Calculated properties

At the AM05 level, MnGe in P213 (spins tetrahedral) (remark: doubtful: it includes the strain energy of another functional's geometry) shows an E − E(FM start) of 40.67 meV per Mn atom. At the DFT (PBEsol) level, ScMnAsO in P4/nmm (spins up-down-up-down) (remark: doubtful) shows an E − E(FM start) of 75.06 meV per Mn atom. According to hybrid DFT (HSE06), GeLaMn in Pmmn, orthorhombic (moments alternating up-down-up-down) (remark: doubtful: it includes the strain energy of another functional's geometry) has an E − E(FM start) of -485.7 meV per Mn atom. At the HSE12s level, MnPPd in P-62m, hexagonal (uud state) (remark: doubtful: the result may owe much to the strain of another method's geometry) shows an E − E(FM start) of 84.10 meV per Mn atom. At the DFT (r2SCAN) level, manganese aluminum germanide in Pmmn, orthorhombic (moments alternating up-down-up-down) (remark: doubtful) shows an E − E(FM start) of 95.35 meV per Mn atom. At the rVV10 level, MnSe4Sn in P2/m, monoclinic (90° magnetic spiral) (remark: doubtful) shows an E − E(FM start) of 11.39 meV per Mn atom. According to DFT (PBEsol), CdMnOS in Pmmn (spins 90° spiral) (remark: doubtful) has an E − E(FM start) of 5.408 meV per Mn atom. At the DFT (r2SCAN) level, CMn2 in C2/m (spins up-up-down-down) (remark: doubtful) shows an E − E(FM start) of 35.83 meV per Mn atom. At the r2SCAN+SOC level, Mn2RhSe4 in C2/m, monoclinic (uud state) (remark: doubtful) shows an E − E(FM start) of -45.47 meV per Mn atom. According to HSE12, MgMnF6 in Fm-3m (spins 90° spiral) (remark: doubtful: the k-mesh, or the interpolation on it, may be too coarse) has an E − E(FM start) of -0.731 meV per Mn atom. At the GAM level, Al3MnNi2Y3 in P-62m, hexagonal (uud state) (remark: doubtful) shows an E − E(FM start) of -28.11 meV per Mn atom. According to DFT (LDA), CoMnS4V in Cm, monoclinic (uud state) (remark: doubtful: it includes the strain energy of another functional's geometry) has an E − E(FM start) of 76.76 meV per Mn atom. According to DFT (LDA), GeMnSn in I4mm, tetragonal (AFM ↑↑↓↓) (remark: doubtful) has an E − E(FM start) of 43.25 meV per Mn atom. According to r2SCAN+SOC, Mn3Pt in Pm-3m, cubic (uud state) (remark: doubtful: it includes the strain energy of another functional's geometry) has an E − E(FM start) of -629.1 meV per Mn atom. According to MS-PBEl, GeMnZr in P-62m, hexagonal (uud state) (remark: doubtful) has an E − E(FM start) of 157.5 meV per Mn atom. At the DFT (PBEsol) level, Au2LiMn in Fm-3m, cubic (AFM ↑↑↓↓) (remark: doubtful) shows an E − E(FM start) of 25.53 meV per Mn atom. At the WC level, MnPdSb4 in P2/m, monoclinic (AFM ↑↑↓↓) (remark: doubtful: it includes the strain energy of another functional's geometry) shows an E − E(FM start) of 9.767 meV per Mn atom. According to rev-vdW-DF2, Ge2MnSe4 in C2/m, monoclinic (uud state) (remark: doubtful) has an E − E(FM start) of 4.470 meV per Mn atom. At the DFT (LDA) level, Ir2MnTa in P4/mmm, tetragonal (uud state) (remark: doubtful) shows an E − E(FM start) of 24.21 meV per Mn atom. At the mBEEF level, Mn2N in P-31m (spins up-up-down) (remark: doubtful: it includes the strain energy of another functional's geometry) shows an E − E(FM start) of -104.1 meV per Mn atom. At the DFT (PBEsol) level, GeMnNi in P6_3/mmc, hexagonal (90° magnetic spiral) (remark: doubtful) shows an E − E(FM start) of 32.43 meV per Mn atom. According to HISS, B4Co2Mn in Immm, orthorhombic (AFM ↑↑↓↓) (remark: doubtful: it includes the strain energy of another functional's geometry) has an E − E(FM start) of -13.24 meV per Mn atom. At the DFT (PBEsol) level, Cu4InMn in F-43m, cubic (AFM ↑↑↓↓) (remark: doubtful) shows an E − E(FM start) of 58.44 meV per Mn atom. At the DFT (PBEsol) level, AlCuMnPt in F-43m, cubic (AFM ↑↑↓↓) (remark: doubtful) shows an E − E(FM start) of 73.86 meV per Mn atom.